First-principles data

We ran r²SCAN shifted to the HSE06 gap on copper germanate (CuGeO3) (R-3, #148) and found that its direct absorption onset at α = 1 μm⁻¹ is 4.31 eV, its calculated offset of the absorption onset above the band gap is 0.00 eV, its direct absorption onset at α = 10 μm⁻¹ is 4.36 eV, its direct optical absorption coefficient α at λ = 589 nm is 0.00 per μm and its theoretical maximum power conversion efficiency of a 0.5 μm thick solar cell from direct absorption is 0.0 %. When C9H10N2O4S (P2_1, #4) is calculated with r²SCAN+rVV10 shifted to the HSE06 gap, the direct absorption onset at α = 1 μm⁻¹ is 4.83 eV, the calculated offset of the absorption onset above the band gap is 0.20 eV, the direct absorption onset at α = 10 μm⁻¹ is 4.86 eV, the direct optical absorption coefficient α at λ = 589 nm is 0.00 per μm and the theoretical maximum power conversion efficiency of a 0.5 μm thick solar cell from direct absorption is 0.0 %. When Pb2TeO5 (C2/c) is calculated with r²SCAN shifted to the HSE06 gap, the direct absorption onset at α = 1 μm⁻¹ is 3.66 eV, the calculated offset of the absorption onset above the band gap is 0.29 eV, the direct absorption onset at α = 10 μm⁻¹ is 3.87 eV, the direct optical absorption coefficient α at λ = 589 nm is 0.00 per μm and the theoretical maximum power conversion efficiency of a 0.5 μm thick solar cell from direct absorption is 0.6 %. When C12H13O9Rb (P-1) is calculated with r²SCAN+rVV10 shifted to the HSE06 gap, the direct absorption onset at α = 1 μm⁻¹ is 5.55 eV, the calculated offset of the absorption onset above the band gap is 0.03 eV, the direct absorption onset at α = 10 μm⁻¹ is 6.46 eV, the direct optical absorption coefficient α at λ = 589 nm is 0.00 per μm and the theoretical maximum power conversion efficiency of a 0.5 μm thick solar cell from direct absorption is 0.0 %. When the potassium lanthanum zirconium sulfide K3La3ZrS8 (R-3m, #166) is calculated with r²SCAN+rVV10 shifted to the HSE06 gap, the direct absorption onset at α = 1 μm⁻¹ is 3.19 eV, the calculated offset of the absorption onset above the band gap is 0.22 eV, the direct absorption onset at α = 10 μm⁻¹ is 3.51 eV, the direct optical absorption coefficient α at λ = 589 nm is 0.00 per μm and the theoretical maximum power conversion efficiency of a 0.5 μm thick solar cell from direct absorption is 3.0 %. When the sodium thallium fluoride Na5TlF6 (C2/m, #12) is calculated with r²SCAN shifted to the HSE06 gap, the direct absorption onset at α = 1 μm⁻¹ is 5.59 eV, the calculated offset of the absorption onset above the band gap is 0.16 eV, the direct absorption onset at α = 10 μm⁻¹ is 5.93 eV, the direct optical absorption coefficient α at λ = 589 nm is 0.00 per μm and the theoretical maximum power conversion efficiency of a 0.5 μm thick solar cell from direct absorption is 0.0 %. When CdThTeO6 (P-31c, #163) is calculated with r²SCAN shifted to the HSE06 gap, the direct absorption onset at α = 1 μm⁻¹ is 5.10 eV, the calculated offset of the absorption onset above the band gap is 0.50 eV, the direct absorption onset at α = 10 μm⁻¹ is 6.03 eV, the direct optical absorption coefficient α at λ = 589 nm is 0.00 per μm and the theoretical maximum power conversion efficiency of a 0.5 μm thick solar cell from direct absorption is 0.0 %. We ran r²SCAN+rVV10 shifted to the HSE06 gap on CsGdCdSe3 (Cmcm) and found that its direct absorption onset at α = 1 μm⁻¹ is 3.25 eV, its calculated offset of the absorption onset above the band gap is 0.14 eV, its direct absorption onset at α = 10 μm⁻¹ is 3.45 eV, its direct optical absorption coefficient α at λ = 589 nm is 0.00 per μm and its theoretical maximum power conversion efficiency of a 0.5 μm thick solar cell from direct absorption is 2.6 %. We ran r²SCAN shifted to the HSE06 gap on K2Zn2TeO6 (C2/m, #12) and found that its direct absorption onset at α = 1 μm⁻¹ is 5.02 eV, its calculated offset of the absorption onset above the band gap is 0.99 eV, its direct absorption onset at α = 10 μm⁻¹ is 5.59 eV, its direct optical absorption coefficient α at λ = 589 nm is 0.00 per μm and its theoretical maximum power conversion efficiency of a 0.5 μm thick solar cell from direct absorption is 0.0 %. When the potassium strontium vanadium fluoride KSrVF6 (P-31c, #163) is calculated with r²SCAN+U shifted to the HSE06 gap, the direct absorption onset at α = 1 μm⁻¹ is 7.31 eV, the calculated offset of the absorption onset above the band gap is 3.54 eV, the direct absorption onset at α = 10 μm⁻¹ is 7.64 eV, the direct optical absorption coefficient α at λ = 589 nm is 0.00 per μm and the theoretical maximum power conversion efficiency of a 0.5 μm thick solar cell from direct absorption is 0.0 %. We ran r²SCAN shifted to the HSE06 gap on lithium tetrachloroaluminate (LiAlCl4) (P2_1/c, #14) and found that its direct absorption onset at α = 1 μm⁻¹ is 7.23 eV, its calculated offset of the absorption onset above the band gap is 0.15 eV, its direct absorption onset at α = 10 μm⁻¹ is 7.93 eV, its direct optical absorption coefficient α at λ = 589 nm is 0.00 per μm and its theoretical maximum power conversion efficiency of a 0.5 μm thick solar cell from direct absorption is 0.0 %. We ran r²SCAN+rVV10 shifted to the HSE06 gap on the cesium scandium chloride Cs3Sc2Cl9 (R-3c, #167) and found that its direct absorption onset at α = 1 μm⁻¹ is 5.56 eV, its calculated offset of the absorption onset above the band gap is 0.16 eV, its direct absorption onset at α = 10 μm⁻¹ is 5.61 eV, its direct optical absorption coefficient α at λ = 589 nm is 0.00 per μm and its theoretical maximum power conversion efficiency of a 0.5 μm thick solar cell from direct absorption is 0.0 %.